Calculated properties

## TiPtS2Se2 (space group P-3m1)
rVV10 results
volume: 21 Å³/atom

## PbZnSeTe (space group Cc)
r2SCAN meta-GGA results
energy of formation: -0.5 eV/atom